First-principles data

Task: estimate the LAK on r2SCAN geometries result for an O vacancy (charge +1; the missing O was bonded to 2 In and 1 Zn; nearest metals In at 2.0 Å, In at 2.1 Å, Zn at 2.1 Å, Ga at 2.9 Å and Zn at 3.4 Å) in a-InGaZnO4 (cooling rate 3 K/ps) (remark: not checked against measurements; a learned potential made the glass; this form is never the stable one in HSE06).
Answer: square root of the second central moment of the full EPR spectrum due to In, Ga and H hyperfine interactions 346.5 mT, rms width of the whole ESR spectrum from In, Ga and H hyperfine coupling with the dominant nucleus omitted 92.6 mT and spin-density participation ratio normalised to a cell of about 170 atoms 0.052